| Formula | Space group | Theory | Calculated minimum vertical gap between the valence and conduction bands [eV] |
|---|---|---|---|
| Cs2YInF6 | Fm-3m | HSE | 5.03 |
| CuCl2 | Pnnm | r2SCAN+rVV10 | 1.35 |
| ZnIn2At4 | P21 | HSE | 2.15 |
| Cs<sub>3</sub>RbPb<sub>4</sub> | Cc | HSE | 1.05 |